(0001) rhombohedral KTbS₂ surface (R3̄m, #166); r²SCAN; surface energy 0.58 J/m2
KPtGa6 (P4/mmm), (001) surface; PBEsol; surface energy 0.77 J/m2
Gd2FeN3 (Immm), (001) surface; r²SCAN; surface energy 1.38 J/m2
(010) orthorhombic Mg₂₂SnTe₂₄ surface (Amm2, #38); r²SCAN; surface energy 0.40 J/m2
(011) orthorhombic CsIn₃Br₆ surface (Pnnm, #58); r2SCAN+rVV10 (remark: may be polar); surface energy 0.26 J/m2
CuAl (Pmma), (001) surface; r²SCAN; surface energy 0.85 J/m2
Ag2CdSiS4 (Pmn21), (010) surface; r²SCAN; surface energy 0.22 J/m2
(110) tetragonal Mg₁₅BeO₁₆ surface (P4₂/mmc, #131); r²SCAN (remark: perhaps lowered by a distortion); surface energy 0.14 J/m2
(112̄1) trigonal Hf₆ON₂ surface (P3̄1m, #162); r²SCAN; surface energy 1.80 J/m2
(210) cubic HfAuIn surface (F4̄3m, #216); r²SCAN; surface energy 1.78 J/m2
(010) orthorhombic SmCo₂RuB₂ surface (Cmmm, #65); r²SCAN; surface energy 2.39 J/m2
(100) orthorhombic Ba₃ZnO₄ surface (Pmm2, #25); r²SCAN; surface energy 0.57 J/m2